{"compound": "Tl3Ga3S2Se4", "system": "2D form", "method": "HSE06@PBE", "theoretical energy gap [eV]": 1.97}
{"compound": "stannite Cu2MnSnS4", "space_group": "I-42m", "system": "+1.5% biaxial strain in the (001) plane, other dimensions held", "method": "MACE-MPA-0 (machine-learned potential)", "E(ε) − E(0) [meV atom⁻¹]": 3.808, "average in-plane stress (tensile positive) [GPa]": 1.905}